According to r2SCAN, interstitial Ag (Ag_{i}) diffusion in vanadium nitride (V2N) [P-31m] has a Bader atomic charge of silver in the transition-state configuration of -0.74 e, a magnetic moment of Ag at the transition state of 0 μ_B, a relaxation volume ΔV_rel at the transition state of 19.7 Å3, a minimum Ag-V distance at the transition state of 2.28 angstrom and a minimum Ag-N distance at the transition state of 2.39 angstrom.

According to r2SCAN, brittle cleavage along a (100) sheet of Ag solutes occupying Cu lattice sites in Cu [Fm-3m] (3.92 Ag per nm² or 1 per 4 primitive cells of the plane, neutral cell, cut between atomic planes 1.79 Å apart, with Ag on the relaxed surface after cleaving) has a q_Bader(Ag) of -0.09 e, a minimum Ag-Cu distance of 2.552 angstrom and a z(Ag) − z(topmost host atom) of 0.34 angstrom.